Calculated properties

tetragonal Ag2HgGeTe4 (I-4, #82) by r2SCAN+rVV10 => formation energy -0.09 eV atom⁻¹
tetragonal K2BaNiO3 (P4/mmm, #123) by r2SCAN+U => formation energy -1.70 eV atom⁻¹
tetragonal Sc4TaN5 (I4/m, #87) by r²SCAN => shear elastic modulus 185 GPa, tensile modulus 443 GPa
orthorhombic Cs2AlBi2 (Pnma, #62), (210) face by r2SCAN+rVV10 => valence band maximum below the vacuum level 3.26 eV
trigonal K3Na(TeO3)2 (P-3, #147) by r²SCAN => shear elastic modulus 16 GPa, tensile modulus 40 GPa
triclinic Pb7Sb2F20 (P-1, #2) by r2SCAN+rVV10 => calculated band gap 4.74 eV
BeScAlTiO6 (Pna21) by r²SCAN => calculated band gap 3.98 eV
cubic Mg6MnO8 (Fm-3m, #225), (211) face by r²SCAN => γ_surf 2.30 J m⁻²
tetragonal PrCr2Si2C (P4/mmm, #123) by GGA-PBEsol => volume 14.0 Å^3/atom
Ca2Sc4SiS5 (P2/m), (11-2) surface by r²SCAN => E_vac − EF 2.81 eV
rhombohedral BaSr3Zn4Sn19 (R3m, #160) by r2SCAN+rVV10 => mass density 5.87 g/cm^3, formation energy ΔEcp relative to the most competing phases 57 meV per atom, cohesion energy 3.24 eV atom⁻¹
orthorhombic Bi2Sn2O7 (P2_12_12_1, #19) by r2SCANh => calculated smallest direct gap 3.79 eV, calculated band gap including spin-orbit coupling 3.38 eV, mass density 8.30 g/cm^3, formation energy ΔEcp relative to the most competing phases -23 meV per atom; vs experiment: Bi2Sn2O7 (phase not stated): optical gap 2.79 eV (powder, direct-transition Tauc plot, UV-vis diffuse reflectance)
tetragonal HfGeO4 (I4_1/amd, #141) by HSE => calculated band gap 6.19 eV
monoclinic LiLuF4 (P2_1/c, #14) by r2SCAN, of the electrons alone, at long wavelengths => birefringence 0.033, index of refraction (n) 1.524; vs experiment: LiLuF4 (scheelite, I41/a): refractive index 1.468 (at 632.8 nm, in the basal plane, 300 K)
monoclinic TiSn4S6 (Cc, #9), (10-1) face by r2SCAN+rVV10 => γ_surf 0.24 J m⁻²
monoclinic TaVO5 (P2_1/c, #14) by r2SCAN+U, of the electrons alone, at long wavelengths => index of refraction (n) 2.107, birefringence 0.045
cubic NiCu7 (Fm-3m, #225) by isotropic Eliashberg theory in r2SCAN => isotropic Eliashberg Tc 0.0 K
Ba2PbTiO6 (Fm-3m) by r²SCAN => volume 14.1 Å^3/atom
monoclinic NaLiGeP2 (P2/m, #10) by r²SCAN => shear elastic modulus 25 GPa, tensile modulus 62 GPa
HfTiSi (P-62m) by r²SCAN => bulk modulus B0 151 GPa
trigonal K3Lu(AsO4)2 (P-3m1, #164) by r2SCAN+rVV10 => formation energy -2.26 eV atom⁻¹
orthorhombic InGaS2 (Pnma, #62), temperature: 300 by Boltzmann equation in r2SCAN+rVV10 => average lattice thermal conductivity at 300 K from the Boltzmann transport equation with r2SCAN 6.77 W/m·K, vdW-corrected r2SCAN phonon thermal conductivity κph in the direction of poorest heat conduction at 300 K 2.82 W/m·K, lattice thermal conductivity anisotropy κ_max/κ_min at 300 K (dispersion-corrected r2SCAN) 4.4, mean relative phonon linewidth at 300 K (dispersion-corrected r2SCAN) 1.0 %, relative coherence contribution to the lattice thermal conductivity at 300 K (BTE, r2SCAN) 2.00 %
tetragonal Zn2GaTaN4 (I-4, #82) by r²SCAN => formation energy -0.66 eV atom⁻¹
rhombohedral LiMgTiWO6 (R3, #146) by G0W0 from r2SCAN => G0W0 band narrowing at the Fermi level (r2SCAN starting point) 9 %, width of the occupied bands in r²SCAN-based single-shot GW 0.48 eV, quasiparticle renormalization factor Z at EF from G₀W₀ on top of r²SCAN 0.52
perovskite SrHfS3 (Pnma, #62), gap: G0W0, wavelength: 248, thickness: 500 by r2SCAN+rVV10 => calculated EP at the smallest direct gap 1.38 eV
monoclinic Sc6C2O2N (C2/m, #12) by phonons alone in PBEsol, at 300 K => electron mean free path at 300 K 14.3 nm
chalcopyrite CuInTe2, temperature: 300, bands: hse06, carriers: holes, doping: 19 by strained cells' stresses (r2SCAN+rVV10) => P-wave modulus (AMSET input) 81 GPa
monoclinic Cs6Ti2O7 (P2_1/c, #14) by r²SCAN => total magnetic moment per atom 0.00 Bohr magnetons per atom
triclinic La7Mo7O30 (P-1, #2) by r2SCAN+U (remark: the magnetic order is undecided) => total magnetic moment per atom 0.07 Bohr magnetons per atom
tetragonal SrCu9Au4 (I4/mcm, #140) by r²SCAN => bulk modulus B0 122 GPa
trigonal Pb3Bi2Te6 (P3_112, #151) by r2SCAN+rVV10 => total magnetic moment per atom 0.00 Bohr magnetons per atom
BaMg3Zn2 (P6/mmm), spin-orbit: if heavy by r2SCAN with the coupling to phonons => r2SCAN electronic specific heat coefficient γ, including any spin-orbit correction 13.60 mJ/(mol K²)